Calculated properties

- tetragonal Pd₂₁Rh₃Y₈ [P4/mmm, No. 123], pair: Pd Rh: PET-OMATPES, in a cluster expansion on structures that the potential relaxed and DFT didn't chemical ordering energy from a cluster expansion fitted to a machine-learning potential 9 meV per atom
- monoclinic Al₅BeMgAg₅Te₁₂ [C2, No. 5], pair: Be Mg: PET-MAD, in a cluster expansion on structures that the potential relaxed and DFT didn't chemical ordering energy from a cluster expansion fitted to a machine-learning potential -4 meV per atom